alpha-aluminium oxide [R-3c], Pb$_{\mathrm{Al}}$, lowest-energy structure taken separately for each charge
functional: r2SCAN meta-GGA
remark: not checked against measurements
E(0/1-) - E$_{VBM}$: 3.55 eV
dε(0/-1)/dP, referenced to the VBM: 23 meV/GPa
pressure coefficient of E$_{C}$ − ε(0/-1): 27 meV/GPa

amorphous indium-gallium oxide (1:2 In:Ga), Ga atom (with a share of the trapped electrons; neighbours O at 1.90, 1.91 and 1.95 Å; nearest metal In at 2.69 Å; 1.46 Å from the defect) at an O vacancy holding one H (charge -1; as H on metal; the missing O was bonded to 1 In and 2 Ga; nearest metals Ga at 1.5 Å, In at 1.6 Å, Ga at 2.3 Å, Ga at 3.3 Å and In at 3.4 Å)
functional: HSE06 on r2SCAN geometries
remark: such values missed their lab check; a learned potential made the glass; metals trap two of the electrons, and in HSE06 such forms are almost never as stable as charge +1
C_Q (e²qQ/h) of ⁷¹Ga: -19.0 MHz
electric field gradient asymmetry parameter: 0.78